Simulation summary

Te at the Σ3 symmetric tilt boundary with (111) boundary plane and [1-10] tilt axis in fcc Cu, one solute atom per 0.66 nm²
functional: r2SCAN
remark: this method missed its lab check
segregation energy from a substitutional site in bulk Cu (negative if bound) (most stable site): 0.02 eV